Simulation summary

At the r2SCAN level, TcTiH [P4/mmm] shows an average volume per atom of 10.9 Å3/atom.
According to DD-RSH-CAM with spin-orbit coupling, BiKTeS [R3m] has a computed band-gap energy of 1.30 eV.
At the PBEsol level, V2BiSmO8 [I-4m2] shows a total (electronic + ionic) dielectric constant of 22.0.
At the r2SCAN level, Na2PbSnF6 [R3] shows an electronic contribution to the dielectric constant from r2SCAN of 2.72.
At the HSE06 level, HfOBr2 [Immm] shows a computed direct band gap of 3.64 eV.
According to PBEsol, Y4BCF [R-3m] (remark: the magnetic order is undecided) has a magnetic moment per atom of 0.00 μB/atom.
According to r2SCAN, harmonic, IrTlCs2Cl6 [Fm-3m] (element: Cs) has a one-dimensional root-mean-square displacement of cesium at 298 K from r2SCAN of 0.197 angstrom.
At the a relaxation time of 10 fs in r2SCAN with spin-orbit coupling level, Tl3VS4 (thallium vanadium sulfide) [I-43m] (temperature: 600, doping: 21) shows a power factor S²σ at optimal electron doping at 600 K for a relaxation time of 10 fs of 37.3 μW/(cm K²) and a power factor S²σ at optimal hole doping at 600 K for a relaxation time of 10 fs of 50.1 μW/(cm K²).